DFT results

AM05+SOC gives ordered Al$_{0.25}$In$_{0.75}$N (No. 215) an average volume per atom of 14.1 A^3/atom.
HSE06@PBE predicts that Ba$_2$NCl (No. 166) has a theoretical minimum vertical band gap of 1.957 eV.
LDA predicts that NiCuAl (No. 44) has an average volume per atom of 11.4 A^3/atom.
PBEsol predicts that MgZn$_2$S$_2$Te (No. 156) (lattice parameters set to CdZn$_2$S$_2$Te values) has a ⟨d$_{NN}$⟩ of 2.437 Å and an average Mg-site bond length (4 nearest neighbors) of 2.479 Å.